| Formula | Space group | Theory | Remark | Energy of mixing ΔE_mix (reference states: NaSbSe2 and NaSbS2, both in space group R-3m) [meV/atom] |
|---|---|---|---|---|
| monoclinic NaSbSeS | #10 | LAK | doubtful: it includes the strain energy of another functional's geometry | 12.88 |